First-principles data

PET-OMat-S (machine-learned potential) predicts that RuCuAl4 in I422 (remark: doubtful: the cell is unstable against strain in DFT) has a Hill-averaged shear modulus G_H of 31.13 GPa, a Hill-averaged Young's modulus of 82.16 GPa, an elastic tensor component C11 of 114.1 GPa, an elastic tensor component C12 of 105.4 GPa, an elastic tensor component C13 of 24.71 GPa and an elastic tensor component C33 of 149.8 GPa.

DFT-PBEsol gives the (100) facet of tetragonal WGeSi in #107 (11.4 Å thick film) an E_surf of 2.57 J/m².